Computed values

ZnInGe (P4/nmm) by PET-OMAD-S (machine-learned potential) => min. optical phonon freq. at Γ (imag. as negative) -30.14 cm^-1
Cd4SrO5 (I4/m) by DFT (PBEsol) => min. optical phonon freq. at Γ (imag. as negative) 106.4 cm^-1
palmierite-type Ba3Nb2O8, (10-10)-plane biaxial strain: -2% by r2SCAN meta-GGA => min. optical phonon freq. at Γ (imag. as negative) -52.32 cm^-1, one-third of the trace of the high-frequency dielectric tensor 3.595, n_∞ (orientational average) 1.896
MgTaGe (P4/nmm) by DFT (PBEsol) => min. optical phonon freq. at Γ (imag. as negative) 125.7 cm^-1, basal-plane ρ_e-ph at 300 K 14.38 μΩ-cm, phonon-limited electrical resistivity ρ_c at 300 K 151.7 μΩ-cm, electron-phonon coupling constant λ 0.297, electronic mean free path ℓ at 300 K 9.502 nm